Simulation summary

Crystal & Symmetry & Case & Theory & Remark & Result \\
\hline
hydrogen-passivated silicon (110) surface & - & reaction GeCl4(g) + H* → GeCl3* + HCl(g) (exchange with a surface group; the two bonds swap partners) at a surface Si atom, 1.25 nm² surface cell & transition-state theory on RPBE//r2SCAN+rVV10 & not checked against measurements & common logarithm of the reaction rate in s⁻¹ per open site under 1 Torr of reactant gas at 400 °C -19.5; common logarithm of the reaction rate in s⁻¹ per open site under 1 Torr of reactant gas at 600 °C -14.4; common logarithm of the reaction rate in s⁻¹ per open site under 1 Torr of reactant gas at 800 °C -11.1; common logarithm of the reaction rate in s⁻¹ per open site under 1 Torr of reactant gas at 1000 °C -8.9 \\
zincblende Al$_{0.83}$Sc$_{0.17}$N with 4.17% Lu cation substitution & - & relaxed lattice parameters and positions (zero stress), one Al$_{38}$Sc$_8$Lu$_2$N$_{48}$ SQS, no configurational averaging & HSE06 on r2SCAN+rVV10 geometries & not checked against measurements & valence band offset relative to the wurtzite phase (anion-aligned) -0.01 eV; E$_{CBM}$ − E$_{CBM}$(wurtzite), aligned at the anions -1.01 eV \\
hexagonal La2O3 & P-3m1 & F on O's site next to Si on La's site, in its lowest form at each charge & DD-r2SCAN & its two charges lie on unlike sites or axes; not checked against measurements & (0/2+) level relative to the valence band maximum 5.15 eV; ∂(ε(+2/0) − E$_{VBM}$)/∂P 14 meV/GPa; pressure coefficient of the depth of the (+2/0) charge transition level below the conduction band edge -11 meV/GPa \\
amorphous multicomponent oxide with In, Ga and Zn cations in a mole ratio of 1:1:2 & - & H atom (of a hydroxyl; nearest O at 0.966 and 2.81 Å; its O has Zn at 2.05 Å (which has 5 O), Zn at 2.06 Å (4 O), In at 2.37 Å (5 O)) at interstitial H (charge +1; as a hydroxyl; nearest metals Zn at 2.5 Å, Zn at 2.6 Å, In at 2.8 Å, Zn at 2.8 Å and Zn at 2.9 Å) & DFT-r2SCAN & such values missed their lab check, which had only other elements; a learned potential made the glass & NQCC C_Q for ²H 0.307 MHz; asymmetry parameter of the nuclear quadrupole interaction 0.01 \\
amorphous multicomponent oxide with In, Ga and Zn cations in a mole ratio of 2:1:1 & - & O atom (bonded to 2 In and 1 Ga; 2.55 Å from the defect) at an O vacancy holding one H (charge -1; as H on metal; the missing O was bonded to 2 In and 1 Ga; nearest metals Ga at 1.5 Å, In at 1.7 Å, In at 2.3 Å, Ga at 3.8 Å and In at 3.9 Å) & HSE06 on r2SCAN geometries & such values missed their lab check; a learned potential made the glass; metals trap two of the electrons, and in HSE06 such forms are almost never as stable as charge +1 & ¹⁷O NMR quadrupolar coupling parameter C_Q 5.95 MHz \\
Ni$_2$Si (dinickel silicide) & Pnma & (110) face, outer planes as cut: Ni/Si/Si/Ni at depths of 0.0/0.1/0.4/0.5 Å, axes: 5.0 × 3.7 × 7.0 Å & RPBE//rev-vdW-DF2 & not checked against measurements & γ$_{surf}$ (at mid-range chemical potentials) 1.79 J m⁻² \\
4H-SiC & P63mc & Rh on Si's site, on the hexagonal site of Si, net spin 0 μB at charge +1 and 1 μB at charge 0 & DD-r2SCAN & such values missed their lab check & relaxation energy in charge state +1, from the equilibrium geometry of charge state 0 0.32 eV; Huang–Rhys factor in charge state +1, starting from the geometry of charge state 0 4.5; ħω_eff, charge state q = +1, along the +1/0 configuration coordinate 61 meV; relaxation energy in charge state 0, from the equilibrium geometry of charge state +1 0.33 eV; Huang–Rhys factor in charge state 0, starting from the geometry of charge state +1 4.6; ħω_eff, charge state q = 0, along the +1/0 configuration coordinate 63 meV \\
W substituting for Al at the Σ3 (111)[1-10] symmetric tilt grain boundary in CsCl-type IrAl & - & one solute atom per 0.62 nm² & DFT-PBEsol & not checked against measurements; the fracture surfaces are metastable & Rice-Wang strengthening energy per solute atom (positive = strengthening, negative = embrittling), solute left at its as-cleaved site 1.78 eV \\